Computed values

We ran transition-state theory on HSE06-D3(BJ)//r2SCAN+rVV10 on trichloro(propyl)silane adsorbed on amorphous SiO2 film surface with an areal OH density of 4.1/nm² (1.45 nm² of surface per supercell) (remark: not checked against measurements; one patch of a glass that a learned potential made; the slab has a lower form) and found that its Arrhenius activation energy for molecular desorption (250 °C) is 0.87 eV, its log10(k_des/s⁻¹) for molecular desorption at 150 °C is 7.2, its log10(k_des/s⁻¹) for molecular desorption at 250 °C is 9.3, its log10(k_des/s⁻¹) for molecular desorption at 350 °C is 10.6 and its log10(k_des/s⁻¹) for molecular desorption at 450 °C is 11.5.